According to B3LYP-D4/C-PCM with 12 explicit outer waters, [Ta(C₂O₄)(OH)₃(H₂O)] in water (octahedral, singlet, ligand bound by 2 carboxyl O; ligand, in any protonation state: oxalate) has an average bond distance between Ta and the carboxyl O of the ligand of 2.103 Å, a Ta–O(H) bond length (avg.) of 1.900 Å, a mean tantalum–oxygen distance for inner-sphere water ligands of 2.272 Å, a number of solute–H···OH₂ hydrogen bonds to the outer waters of 4 and a no. of H-bonds accepted from outer H₂O of 6.